DFT results

indium(II) sulfide, two-dimensional crystal, -1% biaxial strain in its plane; HSE06@PBE; calculated E<sub>gap</sub> 2.74 eV
Al<sub>2</sub>Au<sub>3</sub>Pd<sub>3</sub> (R-3m), on the lattice of Pd3Au3Sn2; PBE; average nearest-neighbour interatomic distance 2.668 Å; average distance from the Al site to its 10 nearest neighbors 2.852 Å
Ba<sub>2</sub>H<sub>6</sub>CoO<sub>6</sub> (P2<sub>1</sub>/c); HSE06; maximum local spin moment 2.590 μ_B
ordered Ba<sub>0.5</sub>Sr<sub>0.5</sub>TiO<sub>3</sub> (P4mm), +1.2% uniaxial strain along [100]; RPBE; calculated E<sub>gap</sub> 1.77 eV; vs lab value: Ba0.5Sr0.5TiO3 (alloy, Pm-3m): optical gap = 3.05 eV (film, spin-coated at 5500 rpm on Si(100), annealed 850 C, reflectance Tauc plot)